DFT results

In the lab, InGaZnO4 (R-3m) shows a band gap of 3.5 eV (single crystal). According to AM05, InGaZnO4 (R3m) has a calculated E<sub>g</sub> (direct) of 1.242 eV.

According to GFN1-xTB (tight binding), WMoS3Se (P3m1) (remark: doubtful: it relaxed to a cell whose proportions differ from the given one's by over 8%) has a calculated E<sub>g</sub> (direct) of 1.594 eV.

According to LDA, ordered W<sub>0.75</sub>Mo<sub>0.25</sub>Se<sub>2</sub> (Pmm2, no. 25) has a calculated E<sub>g</sub> (direct) of 1.025 eV.

At the GFN1-xTB (tight binding) level, GeSi<sub>2</sub>N<sub>4</sub> (R3m, no. 160) (under biaxial strain of +3.6% in the (11-20) plane) shows a calculated E<sub>g</sub> (direct) of 2.058 eV.

At the HSE06@PBE level, La2Y2N3F3 (Pm) shows a calculated E<sub>g</sub> (direct) of 3.314 eV.

At the PBE+D3 level, In2GaAl3N6 (Cm) (+1.5% biaxial strain in the (001) plane) shows a calculated E<sub>g</sub> (direct) of 1.498 eV.

At the optB88-vdW level, ordered AlSe<sub>0.625</sub>S<sub>0.375</sub> (Pm, no. 6) (under biaxial strain of +0.8% in the (001) plane) shows a calculated E<sub>g</sub> (direct) of 1.223 eV.

According to GW (G₀W₀@LDA), 1T-HfS<sub>2</sub> (P-3m1, no. 164) has a calculated E<sub>g</sub> (direct) of 2.811 eV.

According to HSE06@PBE, Au2GeO2 (C2/c) has a calculated E<sub>g</sub> (direct) of 1.560 eV.

According to HSE06@PBE, CaSrSn2O6 (P4/mmm) has a calculated E<sub>g</sub> (direct) of 4.236 eV.

At the HSE03 level, a freestanding sheet of SnSe<sub>2</sub> shows a calculated E<sub>g</sub> (direct) of 1.643 eV.

According to GW (G₀W₀@PBE), ordered Ge<sub>0.5</sub>Si<sub>0.5</sub>O<sub>2</sub> (Cmmm, no. 65) (uniaxial [100] strain of -0.8%) has a calculated E<sub>g</sub> (direct) of 5.610 eV.